## Si-N bond scission by aqueous H₂SO₄ in Si(NHSiH₃)₂(OH)-NHSiH₃ (a model cluster for Si3N4), microsolvated by 3 additional H2O, c(preassociated etchant) = 1 mol/L, associative path
ωB97M-V/C-PCM//B3LYP-D4 results
remark: this method missed its lab check
ΔG‡ for Si-N bond cleavage via TS3 measured from the separated reactants at 25 °C: 0.4 kJ mol⁻¹
free energy of the product complex with respect to the isolated reactants at 25 °C: -58.4 kJ mol⁻¹

## a-In–Ga–Zn–O with cation ratio In:Ga:Zn = 1:2:1, Zn atom (neighbours O at 1.91, 1.93 and 1.94 Å; nearest metal Ga at 2.79 Å; 1.96 Å from the defect) at an O vacancy (charge +1; the missing O was bonded to 1 In, 2 Ga and 1 Zn; nearest metals Ga at 1.9 Å, Zn at 2.0 Å, In at 2.3 Å, Ga at 2.5 Å and Ga at 3.1 Å)
HSE06 on r²SCAN geometries results
remark: not checked against measurements; a learned potential made the glass; the isotropic part lacks core polarization; this form is never the stable one in HSE06
isotropic HFCC of ⁶⁷Zn: 79.9 MHz
⁶⁷Zn hyperfine principal value (smallest in magnitude): 71.2 MHz
intermediate-magnitude principal value of the ⁶⁷Zn hyperfine tensor: 71.9 MHz
⁶⁷Zn hyperfine principal value (largest in magnitude): 96.8 MHz

## Si(100)-2×1:H, with a single H on every dimer atom, reaction Ge2H6 → GeH2(GeH3)* + H* (opening one of the surface's Si-Si bonds), supercell area of 1.18 nm²
optB88-vdW//r²SCAN+rVV10 results
remark: r2SCAN+rVV10 missed its lab check on barriers
ΔE‡ (from the adsorbed state): 2.13 eV
ETS relative to the separated reactants: 1.67 eV

## ZrSiO4 (I41/amd), vacancy of Si, charge -4, atom: O with 2 Zr at 1.90 to 2.01 Å, 1.8 Å from the defect
PBEsol ΔSCF on r²SCAN geometries results
remark: such values missed their lab check
ΔEB(O 1s) relative to the perfect crystal: -3.12 eV

## rupture of the Si–F bond on acid (H₃O⁺) hydrolysis of SiH₃-F in water, 3 additional explicit water molecules, 1 M etchant, associative mechanism
LC-ωPBE-D3(BJ)/SMD//B3LYP-D4 results
remark: this method missed its lab check; no saddle was found, so a constrained structure stands in for it; probably too high, as the hydronium must stay beside the bond
G(TS1) − G(separated reactants) for Si–O formation at 25 °C: 52.0 kJ mol⁻¹

## O-precovered Ru(0001) (0.25 ML, hcp sites, 2×2), surface Ru atom (bonded to H, O and 9 Ru, and to B of the adsorbate; 1.0 Å below the adsorbate-free surface's top heavy atom) beside intact adsorbed BH3, 0.99 nm⁻² coverage
PBEsol ΔSCF on r²SCAN+rVV10 geometries results
remark: its lab check passed, but had no case like this; at best metastable, as a reacted form is lower
Ru 3d5/2 core-level binding energy (CLBE, Fermi-level reference, aligned to one measured peak): 280.22 eV
ΔBE(Ru 3d5/2) vs. the substrate peak: 0.23 eV

## surface reaction CH₃* → CH₂* + H* on the Si-terminated IrSi(011) surface (axes b < a < c)
RPBE//rev-vdW-DF2 results
intrinsic activation energy of the surface step, from the adsorbed reactant: 1.27 eV

## gas-phase reaction Ni(MeCp)2 + NH3 → Ni(MeCp)(NH2) + MeCpH
transition-state theory on ωB97M-V//PBE0-D3(BJ) results
remark: not checked against measurements; the barrier from the reactants' complex may be much higher
log10 k_eff (s⁻¹) per molecule at 100 Pa co-reactant pressure and 200 °C: -12.5
log10 k_eff (s⁻¹) per molecule at 100 Pa co-reactant pressure and 300 °C: -10.0
log10 k_eff (s⁻¹) per molecule at 100 Pa co-reactant pressure and 400 °C: -8.1

## Si-substituted InAs (F-43m, 3.7% Si occupancy on the As site, 6.6×10²⁰ cm⁻³), periodic impurity array (q = 0), undoped r2SCAN+rVV10 latt. params., w/o SOC
TASK on r²SCAN geometries results
remark: the same calculation in HSE06 missed its lab check
computed doped-minus-undoped band gap difference using the host-like band edges: -0.015 eV

## amorphous SiO2 with 4.1 OH per nm², reaction O-H* + MoCl5 → O-MoCl4* + HCl at a full inhibitor layer of tris(dimethylamino)(methyl)silane (bound by SiMe(NMe2)3 + H* → SiC5H15N2* + C2H7N; 1.4 per nm²), 1.45 nm² cell, gas at 10 Pa
transition-state theory on r²SCAN+rVV10 results
remark: not checked against measurements; from a constrained structure, not a true saddle; one patch of a glass that a learned potential made; the adsorbed precursor is ionized, so this holds only at about one per cell; the slab has a lower form; with estimated vibrations
log10(net TOF / s⁻¹) at 250 °C, without competing reactions: 0.8
log10(net TOF / s⁻¹) at 400 °C, without competing reactions: 0.4
log10(net TOF / s⁻¹) at 550 °C, without competing reactions: 0.3

## gas-phase dissociative electron attachment e⁻ + Hf(NHMe)4 → Hf(NHMe)3 + NHMe⁻
r²SCAN-D4//ωB97X-D3(BJ) results
remark: not checked against measurements
0 K thermochemical limit for the reaction: 3.76 eV

## interstitial-type H defect near the boundary of non-crystalline Al₂O₃ on non-crystalline SiO₂, site in a-Al₂O₃ at 2.5 Å from interface no. 2, bound to 1 O in the +1 state and to 2 Al in the -1 state
r²SCAN results
remark: one site in one model; shallow levels aren't counted; its depth differs with its charge
lowest-formation-energy charge state with the Fermi level at the valence band edge of amorphous Al₂O₃: 1 e
charge state of lowest formation energy at the conduction band minimum of amorphous Al₂O₃: -1 e

## amorphous In-Ga oxide (In:Ga = 2:1), In atom (neighbours O at 2.11, 2.13, 2.13 and 2.19 Å; nearest metal In at 3.25 Å; 2.06 Å from the defect) with the most spin in its sphere at an O vacancy (charge +1; the missing O was bonded to 4 In; nearest metals In at 2.1 Å, In at 2.1 Å, In at 2.4 Å, In at 2.4 Å and Ga at 3.8 Å)
r²SCAN results
remark: a learned potential made the glass; it may ionize in a larger cell
l = 0 component of the spin population in the atom's PAW augmentation sphere: 0.058 electrons
α minus β p-electron population in the atom's PAW sphere: 0.042 electrons
net spin of d character in the atom's projector augmented-wave sphere: 0.010 electrons

## gaseous In(SH), name: (sulfanyl)indium
PBE0-D3(BJ)//ωB97X-D3(BJ) results
remark: not checked against measurements
vertical ionization energy: 8.45 eV
adiabatic ionization energy: 8.45 eV
vertical electron affinity EA_v: 0.44 eV
AEA: 0.52 eV
vertical detachment energy of the anion: 0.53 eV

## ZrIr (Cmcm), (011) top surface, current along [100], single crystal with fully diffuse surfaces
r²SCAN + a Boltzmann size-effect model results
remark: not checked against measurements; its bulk resistivity comes from a calculation that missed its lab check
resistivity of a 5 nm wide square wire at 295 K: 14.3 μΩ·cm
resistivity of a 10 nm wide square wire at 295 K: 11.1 μΩ·cm
resistivity of a 20 nm wide square wire at 295 K: 9.33 μΩ·cm

## surface dissociation step CH₃C* + * → CH₂C* + H* on Al/Sc-terminated Al₃Sc(111)
r²SCAN+rVV10//rev-vdW-DF2 results
remark: the same calculation in rev-vdW-DF2 missed its lab check
intrinsic activation energy of the surface step, from the adsorbed reactant: 0.68 eV

## an isolated pair of neutral Se and Sr atoms, lowest electronic state found, head-on collision, by centre-of-mass energy
scalar-relativistic Hartree-Fock results
remark: not checked against measurements
distance of closest approach at 1 eV: 2.132 Å
distance of closest approach at 3 eV: 2.010 Å
distance of closest approach at 10 eV: 1.773 Å
distance of closest approach at 30 eV: 1.472 Å
distance of closest approach at 100 eV: 1.144 Å
distance of closest approach at 300 eV: 0.864 Å

## polar orthorhombic Hf₀.₅Zr₀.₅O₂ (space group 29) with cation-site Ca at 3.12% and compensating O vacancies on 1.56% of the O sublattice, lattice-matched to the polar phase's (001) plane under +2% biaxial strain, own minimum-energy orientation, cation disorder from a single Zr₁₆Hf₁₅CaO₆₃ SQS
r²SCAN results
remark: not checked against measurements
minimum pseudocubic lattice parameter: 5.003 Å
intermediate pseudo-cubic cell parameter: 5.157 Å
longest pseudocubic lattice constant: 5.374 Å

## ordered Hf₀.₅Zr₀.₅O₂ (Pc), fluorine–carbon complex (F(O)–C(O)), polar o-phase, Hf/Zr on alternating (001) planes, q = -1, at sites O (2 Hf at 2.12–2.24 Å, 2 Zr at 2.15–2.26 Å) and O (2 Zr at 2.03–2.16 Å, 1 Hf at 2.13 Å)
r²SCAN results
remark: such values missed their lab check
initial-state O 1s core-level binding energy shift relative to the pristine crystal for an atom 2.5 Å from the defect center: -0.24 eV
initial-state ΔEB(O 1s), defective minus perfect crystal, for a single atom 2.7 Å from the defect centre (lower signed value of 2 site types there): -0.26 eV
initial-state O 1s core-level binding energy shift relative to the pristine crystal for an atom 2.7 Å from the defect center (higher value of 2 inequivalent site types at that distance): -0.17 eV
initial-state O 1s core-level binding energy shift relative to the pristine crystal for an atom 2.9 Å from the defect center: -0.23 eV
initial-state O 1s core-level binding energy shift relative to the pristine crystal for an atom 3.1 Å from the defect center: -0.16 eV
initial-state O 1s core-level binding energy shift relative to the pristine crystal for an atom 3.2 Å from the defect center: -0.09 eV

## polar orthorhombic ZrO₂ (space group 29) with cation-site Tb at 6.25% and compensating O vacancies on 1.56% of the O sublattice, zero stress, one Zr₃₀Tb₂O₆₃ special quasirandom structure (SQS)
r²SCAN+rVV10 results
remark: not checked against measurements
isotropic aggregate bulk modulus, (KV + KR)/2: 212 GPa
G_VRH: 98 GPa

## initially clean Cu(111) with 1.5 Br atoms added per nm², recoil ejection of CuBr from the surface, kick along the outward normal to the group CuBr as a whole with ligands that it shared with its neighbours, which has 9 Cu-Cu and 2 Br-Cu bonds to the surface and whose Cu lies 2.02 Å below the highest atom, 0.66 nm² cell at 0 K, one trajectory after a recoil of 5.29 eV
r²SCAN molecular dynamics results
magnetization integrated over the atomic spheres of the CuBr at 217.18 fs: 0.00 μB
magnetization integrated over the atomic spheres of the CuBr at 282.95 fs: 0.00 μB

## single In atom on suspended single-layer 1T-TiS₂ with one V_S in the top face
HSE06+rVV10 on r²SCAN+rVV10 geometries results
remark: the same calculation in r2SCAN+rVV10 missed its lab check
binding energy at the most stable site, relative to the free atom (positive = bound): 3.02 eV
energy at the penetration transition state, referenced to the free atom: -0.12 eV
lowest-energy-site energy with respect to an adatom on the pristine monolayer: -0.23 eV
relative energy of the pass-through transition state (zero: adatom on pristine sheet): 2.67 eV

## a-In₂O₃, In atom (bonded to 5 O; 3.59 Å from the defect) at an O vacancy holding two H (charge 0; as two H on metals; the missing O was bonded to 4 In; nearest metals In at 2.0 Å, In at 2.1 Å, In at 2.9 Å, In at 3.2 Å and In at 3.6 Å)
r²SCAN results
remark: such values missed their lab check, which had only other elements; a learned potential made the glass; the structure isn't a minimum in HSE06
¹¹⁵In nuclear quadrupole coupling constant (C_Q): 284 MHz
η (EFG): 0.23

## bond scission in adsorbed PF₂ yielding PF* + F* on the Ni/Si termination of NiSi(010) (Miller indices for b < a < c)
optB88-vdW//rev-vdW-DF2 results
remark: not checked against measurements
ΔE_rxn (species adsorbed separately): -1.28 eV

## bare W(110), reaction Hf(NEtMe)4 → C12H31HfN4* + H* (by C-H scission; Hf(NEtMe)4 = tetrakis(ethylmethylamido)hafnium) at a full inhibitor layer of bis(dimethylamino)dimethylsilane (bound by SiMe2(NMe2)2 → SiC4H12N* + C2H6N*; 1.3 per nm²), 1.48 nm² cell
optB88-vdW//r²SCAN+rVV10 results
remark: not checked against measurements; an unconfirmed saddle
ETS relative to the separated reactants: 0.78 eV
ΔE‡ (from the adsorbed state): 1.85 eV
shift of the transition-state energy by the inhibitor, inhibited less uninhibited surface, each at its best site: 3.50 eV

## isolated system of one neutral magnesium atom and one neutral barium atom, lowest unrestricted SCF solution located
scalar-relativistic r²SCAN results
⟨S²⟩(R = 1.8 Å): 2.08
⟨S²⟩(R = 2 Å): 2.11
⟨S²⟩(R = 2.2 Å): 2.12
⟨S²⟩(R = 2.4 Å): 2.13
⟨S²⟩(R = 2.6 Å): 2.13
⟨S²⟩(R = 2.8 Å): 2.13

## T-phase (P42/nmc) ZrO₂ (112) film with 8 layers of metal ions and vacuum on both sides, each surface loses 1 O per 37 Å² cell and gains 2 F per O lost, hkl referred to a 3.6 × 3.6 × 5.2 Å cell
r²SCAN on r²SCAN+rVV10 geometries results
remark: not checked against measurements
parent-crystal ΔE vs. bulk monoclinic (P21/c): 79.8 meV per cation

## N-site H substitutional in a freestanding hexagonal BN sheet
rev-vdW-DF2 results
remark: the conduction band edge is a weakly bound state; such values missed their lab check
(+/2+) charge transition level below the CBM: 5.52 eV
(0/+) charge transition level below the CBM: 4.84 eV
(−/0) charge transition level below the CBM: -0.16 eV

## splitting of Si(CH₃)₃–OSiH₃ (a cluster mimicking low-k organosilica) at the Si–O bond by H₃PO₄ and H₃O⁺ acting together in water, microsolvated by 3 additional H2O, c(preassociated etchant) = 1 mol/L, direct path without an adduct
ωB97M-V/SMD//B3LYP-D4 results
remark: this method missed its lab check; the change with temperature is unreliable
Gibbs free energy barrier at 80 °C (largest rise from the reactants or any preceding minimum): 94.4 kJ mol⁻¹
log10 of the Eyring rate constant per bond (s⁻¹) at 80 °C and 1 M preassociated etchant: -1.1
Gibbs free energy barrier at 160 °C (largest rise from the reactants or any preceding minimum): 108.9 kJ mol⁻¹
log10 of the Eyring rate constant per bond (s⁻¹) at 160 °C and 1 M preassociated etchant: -0.2

## [Ti(C₄H₃O₅)(OH)(H₂O)₂] in aqueous solution, distorted octahedral, singlet, ligand bound by 1 alcohol O and 2 carboxyl O; ligand, in any protonation state: L-malate
ωB97M-V/SMD//B3LYP-D4 with no outer waters results
Ti partial atomic charge (IAO): 1.49 e
intrinsic atomic orbital charge on the L-malate ligand: -1.60 e
q_IAO(OH ligand): -0.29 e
mean IAO fragment charge per aquo ligand: 0.20 e
most positive IAO partial charge among the hydrogen atoms: 0.445 e

## amorphous Ga-Zn oxide (Ga:Zn = 1:1), O atom (bonded to 2 Ga and 2 Zn at 1.86 to 2.22 Å), defect-free, quenched sample 2
LAK on r²SCAN geometries results
remark: such values missed their lab check; a learned potential made the glass
¹⁷O C_Q: -3.21 MHz

## a shorted capacitor of tetragonal (P42/nmc) ZrO2 (100) between Mo(110) electrodes, 8 cation planes thick, clamped to the polar phase's lattice, pseudocubic indices, fourfold axis in the plane along the polar phase's long axis, bcc Mo strained to fit the film, abrupt single-domain model, at the wider of its two interfaces
r²SCAN+rVV10 results
remark: not checked against measurements
out-of-plane separation Δz between the film's outermost cations and the electrode's terminating plane: 2.66 Å
first-layer buckling of the electrode: 0.29 Å
areal Bader charge density of the nearer half of the electrode: 2.14 e/nm²
mean Bader charge q_Bader of the film's outermost O: -1.26 e
height of the film's outermost O atom relative to its last cation plane: 1.29 Å